Calculated properties

## trigonal In₂Al₄P₅As [P3m1]
HSE06 results
remark: doubtful: it includes the strain energy of another functional's geometry
formation energy per atom: -0.56 eV per atom

## Zr8FeNi3 [P422]
HSE06 results
formation energy per atom: -0.12 eV per atom

## Rb2Zn2AsSb [P-6m2]
GAM results
formation energy per atom: -0.23 eV per atom

## rhombohedral SiSb₂Se₄ [R3̄m]
r2SCAN+rVV10 results
formation energy per atom: -0.16 eV per atom